the gas-phase dissociative electron attachment e⁻ + FeCp(CO)2 → Fe(CO)2⁻ + Cp; r2SCAN-D4//ωB97X-D3(BJ) (remark: not checked against measurements; the double hybrid and the other functionals disagree; a ground state's spin is unsure); E_th (thermochemical, 0 K) 3.24 eV
gas-phase dissociative ionization e⁻ + MoCp2(OH)2 → MoCp2(OH) + OH⁺ + 2 e⁻; B2GP-PLYP-D3(BJ)//ωB97X-D3(BJ) (remark: not checked against measurements); E_th (thermochemical, 0 K) 16.00 eV
gas-phase dissociative ionization e⁻ + SnH2(NMe2)2 → SnH2(NMe2) + NMe2⁺ + 2 e⁻; r2SCAN-D4//ωB97X-D3(BJ) (remark: not checked against measurements; a ground state's spin is unsure; the ion is taken intact, though it has a lower isomer); E_th (thermochemical, 0 K) 10.70 eV
the gas-phase dissociative ionization e⁻ + BH2(vinyl) → BH(vinyl)⁺ + H + 2 e⁻; ωB97M-V//ωB97X-D3(BJ) (remark: not checked against measurements); E_th (thermochemical, 0 K) 11.26 eV